Calculated properties

When an As dangling bond (backed by two Ga and one As) with added OH near the interface of Al2O3 on As-terminated GaAs(001) (1.2 Å into the GaAs from interface 2, the lower As-terminated (001) face of GaAs against Al2O3) is calculated with HSE (remark: one site in one model; shallow levels aren't counted; a lower structure may be missing; the passivant also bonds to other atoms; the passivant doesn't stay bonded at the defect; the defect moves or rebonds away from this site; its depth differs with its charge), the q(EF = E_VBM), GaAs is 0.00 e and the stable charge state for the Fermi level at the GaAs conduction band minimum is -2 e.